{"compound": "one Ru atom on free-standing pristine monolayer 1H-MoS2", "system": "at the transition state for passing through", "method": "r²SCAN+rVV10", "normal distance to the central plane of the 2D layer [Å]": 0.31, "Bader effective charge of Ru, positive for electron loss [e]": 0.26, "atomic moment of ruthenium by Hirshfeld analysis [μB]": 0.00, "N↑ − N↓ [μB]": 0, "shortest Ru–S distance d_min [Å]": 2.23, "shortest Ru–Mo distance d_min [Å]": 2.31}
{"compound": "monoclinic Ga2O3", "system": "vacancy–Si complex (V_{Ga}–Si_{Ga}), charge -1, spin 1/2, on the Ga site with 4 O at a mean 1.84 Å and the Ga site with 4 O at a mean 1.84 Å, about Cs symmetry, nucleus: Ga with 4 O at 1.84 Å, 4.24 Å from the atom with the most spin", "method": "PBEsol on HSE06 geometries", "remark": "this charge is never the stable one", "C_Q(⁶⁹Ga) [MHz]": 17.5, "N↑ − N↓ in the atom's Voronoi cell [electrons]": 0.003}
{"compound": "amorphous HfO2 with 6.7 OH per nm² plus the O-MoO2Cl* groups left by O-H* + MoO2Cl2 → O-MoO2Cl* + HCl", "system": "H2 adsorbed, supercell area of 1.19 nm²", "method": "transition-state theory on optB88-vdW//r²SCAN+rVV10", "remark": "not checked against measurements; one patch of a glass that a learned potential made", "Arrhenius desorption activation energy of the intact molecule at 250 °C [eV]": 0.03, "lg(k_des/s⁻¹), molecular desorption, T = 150 °C": 12.3, "lg(k_des/s⁻¹), molecular desorption, T = 250 °C": 12.4, "lg(k_des/s⁻¹), molecular desorption, T = 350 °C": 12.5, "lg(k_des/s⁻¹), molecular desorption, T = 450 °C": 12.5}
{"compound": "reaction Ru(Cp)* + H* → Ru* + CpH* on Ru(0001)", "method": "harmonic transition-state theory on r²SCAN+rVV10//rev-vdW-DF2", "remark": "the same calculation in rev-vdW-DF2 missed its lab check on barriers; the saddle is only one stage's, and another may be higher; DFT didn't follow the whole path", "log10 of the forward rate coefficient in s⁻¹ per surface site at 200 °C, for unit coverages of the reactants": -7.0, "log10 of the forward rate coefficient in s⁻¹ per surface site at 300 °C, for unit coverages of the reactants": -3.8, "log10 of the forward rate coefficient in s⁻¹ per surface site at 400 °C, for unit coverages of the reactants": -1.6, "base-10 logarithm of the per-site reverse rate constant in s⁻¹ at 300 °C and unit coverages": 4.0}